First-principles data

ωB97X-D3(BJ) run on gaseous AsO2F, name: fluorodioxoarsenic finished: zero-point energy = 0.233 eV
r2SCAN-D4//PBE0-D3(BJ) run on gas-phase reaction AlMe3(C2H4) → AlMe3 + C2H4 (remark: this method missed its lab check; a ligand is only loosely held) finished: bond dissociation enthalpy at 298 K = 34.7 kJ/mol
transition-state theory on r2SCAN+rVV10 run on amorphous SiO2 with 4.1 OH per nm², tricarbonyl(cycloheptatriene)molybdenum adsorbed on a full inhibitor layer of trimethoxy(propyl)silane (bound by Si(nPr)(OMe)3 + H* → SiC5H13O2* + CH4O; 2.8 per nm²), less one molecule per cell,, 1.45 nm² cell, gas at 10 Pa (remark: not checked against measurements; one patch of a glass that a learned potential made; the slab has a lower form; with estimated vibrations) finished: log10 of the equilibrium fractional coverage by the intact molecule, ignoring reactions (250 °C) = -5.7
transition-state theory on ωB97M-V//r2SCAN+rVV10 run on amorphous WO3 with 4.1 OH per nm² (a model of tungsten's native oxide), reaction C2H5O* → C2H4 + O* + H* at a full inhibitor layer of ethanol (bound by EtOH + OH* → C2H5O* + H2O; 3.4 per nm²), 1.46 nm² cell (remark: r2SCAN+rVV10 missed its lab check on layers' densities and losses; a lower path may exist; may be too low, as electrons probably enter the slab's coarsely sampled conduction band; one patch of a glass that a learned potential made; with estimated vibrations) finished: log10 of the rate constant of the forward reaction in s⁻¹ (250 °C) = -5.2
transition-state theory on RPBE//r2SCAN+rVV10 run on otherwise H-covered Ge(110), reaction Cl* + H* → HCl(g) (recombinative desorption) at two bonded surface atoms (Ge-Cl and Ge-H), 1.36 nm² cell (remark: r2SCAN+rVV10 missed its lab check on barriers; the products lie above the transition state) finished: log10 of the rate constant of crossing the barrier in s⁻¹ (300 °C) = -1.5, log10 of the rate constant of crossing the barrier in s⁻¹ (400 °C) = 0.7, log10 of the rate constant of crossing the barrier in s⁻¹ (500 °C) = 2.4
ωB97X-D3(BJ) run on product complex of the gas-phase silylation Pt(acac)2 + Si2H6 → Pt(SiH3)(acac) + SiH3OC(CH3)(CHC(CH3)(O)), singlet; acac: acetylacetonate finished: Si-O distance (bond that the reaction forms) = 1.68 Å, Si-O Mayer bond order (bond that the reaction forms) = 1.01
r2SCAN ΔSCF on r2SCAN+rVV10 geometries run on pristine Cu(111), surface Cu atom (bonded to 9 Cu, and to O of the adsorbate; level with the adsorbate-free surface's top heavy atom) beside reacted POCl3 (split into Cl2OP (on Cu) and Cl (on Cu)), 1.14 nm⁻² coverage (remark: its lab check passed, but had no case like this; other products may be lower) finished: core-level Cu 2p3/2 binding energy (from the Fermi level, calibrated to one measured line) = 932.50 eV, core-level Cu 2p3/2 binding-energy shift (relative to the substrate's own line) = -0.30 eV, initial-state part of the Cu 2p3/2 shift (relative to the substrate's own line) = -0.32 eV, final-state (screening) part of the Cu 2p3/2 shift (relative to the substrate's own line) = 0.02 eV
DFT-HSE06 run on A-La₂O₃, interstitial O neighboring a H interstitial (Oᵢ–Hᵢ), charge-state-specific ground-state geometry (remark: the same atoms are lower as another defect; the pair may not be bound; not checked against measurements) finished: transition level above valence band (+2/+1) = 0.44 eV, pressure coefficient of the transition level's height above the valence band (+2/+1) = -17 meV/GPa, pressure coefficient of the transition level's depth below the conduction band (+2/+1) = 22 meV/GPa
r2SCAN+rVV10 run on wurtzite Al₀.₇₅Sc₀.₂₅N with 16.7% La on the cation sublattice, (0001) thin film under -1% biaxial strain, one quasirandom Al₂₈Sc₁₂La₈N₄₈ supercell (remark: this method missed its lab check) finished: optical permittivity perpendicular to c = 5.70, optical permittivity along c = 5.80
ωB97M-V/SMD//B3LYP-D4 run on third intermediate in the aqueous cleavage of the Si-O bond of SiF3-OSiH3 (a cluster model of SiO2) by HF with H3PO4, 3 further explicit waters, etchant at 1 mol/L, its parts already together, associative path; at this point: adduct finished: Si-O Wiberg bond order (bond to the leaving group) = 0.40, intrinsic atomic orbital charge on the central Si = 2.00 e, intrinsic atomic orbital charge on the leaving O = -0.83 e
r2SCAN on HSE06 geometries run on ZnO, N interstitial (Nᵢ), charge +1, spin 1, about Cs symmetry, nucleus: O with 1 N at 1.25 Å and 2 Zn at 2.11 to 2.13 Å, 1.25 Å from the atom with the most spin (remark: in a test radical the isotropic part was over 25% off the all-electron value) finished: isotropic ¹⁷O hyperfine coupling a = -40.5 MHz, axial ¹⁷O hyperfine coupling b (A∥ = a + 2b) = 26.1 MHz
PBEsol on HSE06 geometries run on monoclinic HfO₂, F replacing O neighboring F replacing O (F_O–F_O), charge -1, spin 1/2, on the O site with 3 Hf at a mean 2.08 Å and the O site with 3 Hf at a mean 2.08 Å, about C1 symmetry, nucleus: Hf with 7 O at 2.07 to 2.24 Å, 3.34 Å from the atom with the most spin finished: net spin on the atom (in its Voronoi cell) = 0.061 electrons
optB88-vdW//rev-vdW-DF2 run on Al(C2H5)3 adsorbed on Al-terminated θ-CuAl2(001) precovered with 1.1 acac per nm², 1.83 nm² cell, acac: acetylacetonate (remark: the same calculation in rev-vdW-DF2 missed its lab check on clean surfaces; the surface itself rearranges; it may split as it lands; the clean surface's cell may differ in width) finished: change in adsorption energy from the clean surface (positive if weaker) = -0.29 eV
HISS run on 4H-SiC [P63mc], Cl on C's site next to a vacancy of C, on the hexagonal site of C and the hexagonal site of C, net spin 0 μB at charge +1 and 1 μB at charge 0 (remark: this method missed its lab check) finished: transition level above valence band (+1/0) = 2.94 eV, transition level below conduction band (+1/0) = 0.74 eV
DFT-r2SCAN run on copper substituted for silicon at the (112)[11̄0] symmetrical tilt grain boundary in C11b-structured WSi₂, solute on the Si site 2.8 Å away from the interface plane, boundary area of 0.82 nm² per solute atom (remark: not checked against measurements) finished: segregation energy from a substitutional site in bulk WSi2 (negative if bound) = -0.09 eV
ωB97X-D3(BJ) run on the reactant complex of the gas-phase ligand exchange Ni(CH2CHCH2)2 + Zn(C2H5)2 → Ni(CH2CHCH2)(C2H5) + Zn(CH2CHCH2)(C2H5), singlet finished: entropy at 298 K and 1 bar relative to the separated reactants = -173.2 J/(mol K), total Hirshfeld charge on the first reactant's atoms = 0.15 e